Simulation summary

W3Mo4 [R3m] (+0.75% uniaxial strain along [0001]) was studied in PET-OMAD-S (machine-learned potential), where its volume per atom equals 16 Å^3/atom.
Within rev-vdW-DF2, WSTe [P6̄m2, #187] is found to have a volume per atom of 21 Å^3/atom.